At the r²SCAN level, intermetallic Au4CuAgSn6 [P3m1, #156] (+1.5% uniaxial deformation along [0001]) shows a DOS within ~0.4 eV of EF of 0.326 states/eV per atom. According to optB88-vdW, FPPt [P3m1, #156] (under an applied pressure of 2 GPa) has a volume per atom of 15.7 Å³ per atom.